At the r²SCAN+U level, Ni2V2O7 [C2/m] shows a density ρ of 4.24 g/cm3 and an energy relative to competing phases of 51 meV atom⁻¹.
According to r2SCAN, Sc<sub>2</sub>TcO<sub>5</sub> [C2/m, No. 12] has a density ρ of 4.75 g/cm3 and an atomization energy per atom of 6.53 eV per atom.
At the r²SCAN+rVV10 level, AsCl<sub>3</sub> [P2<sub>1</sub>2<sub>1</sub>2<sub>1</sub>, No. 19] shows a density ρ of 2.75 g/cm3, an energy relative to competing phases of -297 meV atom⁻¹ and an atomization energy per atom of 2.65 eV per atom.
At the r2SCAN level, Sr2GaNbO6 [I4/m] shows a density ρ of 5.88 g/cm3, an energy relative to competing phases of -28 meV atom⁻¹ and an atomization energy per atom of 5.97 eV per atom.
According to r2SCAN, KFe4S5 [C2/m] has a density ρ of 2.92 g/cm3, an energy relative to competing phases of 1 meV atom⁻¹ and an atomization energy per atom of 4.19 eV per atom.
According to r2SCAN, Rb<sub>2</sub>Mn<sub>6</sub>CuP<sub>5</sub> [I4mm, No. 107] has a density ρ of 4.11 g/cm3, an energy relative to competing phases of 7 meV atom⁻¹, an atomization energy per atom of 3.53 eV per atom and a DOS at E<sub>F</sub> of 0.36 per eV per atom.
At the rev-vdW-DF2 level, S<sub>8</sub>O [P-1, No. 2] shows a density ρ of 2.09 g/cm3 and an energy relative to competing phases of 61 meV atom⁻¹. As measured, S8O (Pca21) has a density of 2.13 g/cm³.
According to r2SCAN, Na<sub>2</sub>HgSn [F-43m, No. 216] has a density ρ of 6.42 g/cm3, an energy relative to competing phases of 34 meV atom⁻¹, an atomization energy per atom of 1.73 eV per atom and a DOS at E<sub>F</sub> of 0.09 per eV per atom.
According to r2SCAN, Na<sub>2</sub>FeCrS<sub>4</sub> [P2/c, No. 13] has a density ρ of 3.24 g/cm3, an energy relative to competing phases of 39 meV atom⁻¹ and an atomization energy per atom of 3.81 eV per atom.
At the r2SCAN level, ZrNi<sub>3</sub>Au<sub>2</sub> [P6<sub>3</sub>mc, No. 186] (non-spin-polarized) shows a density ρ of 12.78 g/cm3, an atomization energy per atom of 4.76 eV per atom and a DOS at E<sub>F</sub> of 0.33 per eV per atom.
At the r2SCAN level, WO<sub>3</sub> [I4/mcm, No. 140] shows a density ρ of 7.22 g/cm3 and an energy relative to competing phases of 37 meV atom⁻¹. Experimentally, WO3 (P21/c) has a density of 7.16 g/cm³ (specific gravity).
According to r²SCAN+D4, GdCl<sub>2</sub> [R3m, No. 160] has a density ρ of 4.77 g/cm3.
According to r2SCAN, rock salt ThC [Fm-3m, No. 225] has a density ρ of 10.51 g/cm3, an energy relative to competing phases of -2 meV atom⁻¹, an atomization energy per atom of 7.19 eV per atom and a DOS at E<sub>F</sub> of 0.395 per eV per atom. In the lab, it shows a density of 10.7 g/cm³ and a cohesive energy of 1435 kJ/mol (heats of formation).
At the r²SCAN+rVV10 level, Tl2Ag2TeS [Pmc21] shows a density ρ of 8.61 g/cm3, an energy relative to competing phases of 19 meV atom⁻¹ and an atomization energy per atom of 3.01 eV per atom.
According to PBE, CuFe<sub>2</sub>S<sub>6</sub> [Pmn2<sub>1</sub>, No. 31] has a density ρ of 4.62 g/cm3, an energy relative to competing phases of 49 meV atom⁻¹, an atomization energy per atom of 3.87 eV per atom and a DOS at E<sub>F</sub> of 0.23 per eV per atom.
At the r2SCAN level, CsLuCd<sub>3</sub>Te<sub>5</sub> [P3m1, No. 156] shows a density ρ of 5.79 g/cm3, an energy relative to competing phases of 27 meV atom⁻¹ and an atomization energy per atom of 2.91 eV per atom.
According to r2SCAN, ZrMnBe [Cmcm] has a density ρ of 5.81 g/cm3, an energy relative to competing phases of 74 meV atom⁻¹, an atomization energy per atom of 4.36 eV per atom and a DOS at E<sub>F</sub> of 0.67 per eV per atom.
At the r2SCAN level, tetragonal PbVO<sub>3</sub> shows a density ρ of 7.44 g/cm3, an energy relative to competing phases of 25 meV atom⁻¹ and an atomization energy per atom of 5.33 eV per atom.
According to r²SCAN+U, Zn<sub>2</sub>MnO<sub>3</sub> [Cm, No. 8] has a density ρ of 5.25 g/cm3 and an energy relative to competing phases of 13 meV atom⁻¹.
At the r²SCAN+D4 level, P<sub>4</sub>O<sub>10</sub> [I-43m, No. 217] shows a density ρ of 2.03 g/cm3. When P4O10 (M (rhombohedral), R3c) is measured, the density is 2.331 g/cm³ (195 K, gas volumetry).
According to r²SCAN+rVV10, BiCdSe2I [C2/m] has a density ρ of 6.91 g/cm3, an energy relative to competing phases of 3 meV atom⁻¹ and an atomization energy per atom of 2.73 eV per atom.
At the r²SCAN+U+rVV10 level, V<sub>3</sub>SeBr<sub>7</sub> [Cm, No. 8] shows a density ρ of 4.59 g/cm3 and an energy relative to competing phases of 58 meV atom⁻¹.
At the r²SCAN+U level, LiCo<sub>2</sub>GeO<sub>5</sub> [P-1, No. 2] shows a density ρ of 5.31 g/cm3 and an energy relative to competing phases of 75 meV atom⁻¹.
According to r²SCAN+rVV10, SrSnCl<sub>4</sub> [Pmc2<sub>1</sub>, No. 26] has a density ρ of 3.79 g/cm3, an energy relative to competing phases of 12 meV atom⁻¹ and an atomization energy per atom of 3.84 eV per atom.
According to PBE, Sr<sub>2</sub>Au<sub>2</sub>Bi [P4/mbm, No. 127] has a density ρ of 8.83 g/cm3, an energy relative to competing phases of 30 meV atom⁻¹, an atomization energy per atom of 3.13 eV per atom and a DOS at E<sub>F</sub> of 0.47 per eV per atom.
According to r2SCAN, LiMnO<sub>2</sub> [C2, No. 5] has a density ρ of 4.42 g/cm3, an energy relative to competing phases of 49 meV atom⁻¹, an atomization energy per atom of 4.77 eV per atom and a DOS at E<sub>F</sub> of 0.11 per eV per atom. Measurements on LiMnO2 (orthorhombic, Pmmn) find a density of 4.2 g/cm³.
According to r2SCAN, TlBa2TaO6 [R-3] has a density ρ of 8.39 g/cm3, an energy relative to competing phases of -38 meV atom⁻¹ and an atomization energy per atom of 5.79 eV per atom.
At the r²SCAN+rVV10 level, BaB<sub>2</sub>O<sub>4</sub> [Pbcn, No. 60] shows a density ρ of 3.83 g/cm3 and an atomization energy per atom of 6.66 eV per atom. Measurements on BaB2O4 (β, R3c) find a density of 3.85 g/cm³ (single crystal).
At the r2SCAN level, CeZr2GeO8 [I-42m] shows a density ρ of 6.15 g/cm3, an energy relative to competing phases of 38 meV atom⁻¹ and an atomization energy per atom of 6.72 eV per atom.
According to PBE, Eu<sub>2</sub>SiO<sub>4</sub> [P2<sub>1</sub>, No. 4] has a density ρ of 6.08 g/cm3 and an atomization energy per atom of 5.87 eV per atom. In experiments on Eu2SiO4 (monoclinic, P21/c), the density is 6.67 g/cm³ (single crystal, 293 K).
At the PBE level, Ca<sub>2</sub>ScTe<sub>3</sub> [P6<sub>3</sub>/mcm, No. 193] shows a density ρ of 4.64 g/cm3, an energy relative to competing phases of 71 meV atom⁻¹, an atomization energy per atom of 3.95 eV per atom and a DOS at E<sub>F</sub> of 0.41 per eV per atom.
At the r²SCAN+rVV10 level, YThBi [P4/nmm, No. 129] shows a density ρ of 9.59 g/cm3, an energy relative to competing phases of 170 meV atom⁻¹, an atomization energy per atom of 5.00 eV per atom and a DOS at E<sub>F</sub> of 0.71 per eV per atom.